Calculated properties

We ran MS0 on orthorhombic ordered Sn₀.₅Ge₀.₃Si₀.₂ (Imm2) (remark: doubtful: it includes the strain energy of another functional's geometry) and found that its E_form is 0.14 eV/atom.
When Ga4TaNb3O16 (C2) (-1.2% uniaxial strain along [001]) is calculated with PET-OMat-S+D3(BJ) (machine-learned potential), the cell volume per atom is 10.8 Å^3/atom.
We ran LDA on rhombohedral RhTeBr (R3m) and found that its E_form is -0.56 eV/atom.
We ran GGA-PBEsol on monoclinic Ba₂IrO₄ (P2/m) and found that its total magnetic moment per atom is 0.11 μB/atom.
When rhombohedral Fe₄NiGa₂ (R-3m) ((0001) biaxial strain, ε = +0.75%) is calculated with MS-B86bl, the total magnetic moment per atom is 1.31 μB/atom.
We ran GFN1-xTB (tight binding) on Pt7Si (Fm-3m) and found that its cell volume per atom is 17.1 Å^3/atom.
When trigonal Sr₃MgFe₂O₉ (P-3m1) (lattice fixed to that of Ba₃MgFe₂O₉) is calculated with HSE06, the total magnetic moment per atom is 0.00 μB/atom.
We ran r²SCAN on Cs2PbHgCl6 (Fm-3m) and found that its calculated direct band gap is 2.511 eV.
We ran r²SCAN on monoclinic Mg₂Cd₂HgTe₅ (Cm) ((001) biaxial strain, ε = -2%) and found that its first-shell Cd bond distance (max.) is 2.837 Å and its out-of-plane strain ε⊥ for the (001) orientation is 2.315 %.
We ran rVV10 on trigonal Mo₂MnS₂Se₄ (P3m1) (remark: not the ground state; doubtful) and found that its total magnetic moment per atom is 0.15 μB/atom.
We ran GGA-PBEsol on trigonal CoCu₃Al₆ (P3m1) (uniaxial [1-100] strain of -1%) and found that its cell volume per atom is 14.1 Å^3/atom.
We ran r²SCAN on chalcopyrite CuGaTe₂ and found that its cell volume per atom is 27.3 Å^3/atom.
When orthorhombic BeHg₃STe₃ (Amm2) is calculated with SCAN, the cell volume per atom is 28.8 Å^3/atom.
We ran r²SCAN on CuPt-ordered GaP₀.₅As₀.₅ (under an applied pressure of 1 GPa) and found that its relative volume change is -1.212 %.
We ran PBEsol+D3(BJ) on tetragonal ZnCdSi₂As₄ (I-4) (remark: doubtful: it includes the strain energy of another functional's geometry) and found that its E_form is -0.07 eV/atom.
We ran optB88-vdW on monoclinic Rb₄IrS₄ (C2/m) (lattice fixed to that of Cs₄IrS₄) and found that its density of states within about 0.2 eV of the Fermi energy is 0.489 states/eV per atom, its spin polarization near the Fermi level is -85.94 % and its largest local spin magnetic moment μ_spin is 1.362 μB.
We ran PBEsol+DMFT on trigonal Ca₂CrI₆ (P-31m) (under an applied pressure of 1 GPa) and found that its long-time d-shell moment in the paramagnet (maximum over sites) is 4.013 μB and its largest instantaneous d-shell magnetic moment is 4.067 μB.
When hexagonal CaZnGe (P6₃/mmc) is calculated with SevenNet-l3i5 (machine-learned potential), the C44 is 20.70 GPa, the νH is 0.299, the isotropic aggregate VP is 4.353 km/s, the polycrystalline shear wave velocity is 2.333 km/s and the Debye temperature derived from elastic moduli is 276.1 K.
We ran r²SCAN on orthorhombic RuPt₄NiSi₄ (Amm2) (uniaxial [100] strain of -0.5%) and found that its lattice parameter along the a axis is 7.309 Å, its cell parameter along the b axis is 3.197 Å, its c lattice constant is 12.20 Å, its ρ is 12.26 g/cm³, its mean NN distance is 2.437 Å and its min. Ru–1NN distance is 2.398 Å.
When La3Zn2Cd4 (C2/m) is calculated with GGA-PBEsol, the density of states within about 0.2 eV of the Fermi energy is 0.762 states/eV per atom.
When SrAg2GeS2Se2 (P21212) is calculated with r²SCAN, the cell volume per atom is 24.3 Å^3/atom.
When tetragonal Gd₂MoO₆ (I-42m) (under an applied pressure of 16 GPa) is calculated with PET-OMat-S (machine-learned potential), the cell volume per atom is 13.5 Å^3/atom.
When ZnSnAsP (I212121) (+1.2% uniaxial strain along [100]) is calculated with HSE06, the calculated band gap Eg is 1.13 eV.
When orthorhombic FeCo₄Cu₃ (Pmmm) (ε_biax = +3% in the (100) plane, all other strains zero) is calculated with GGA-PBEsol, the calculated band gap Eg is 0.00 eV.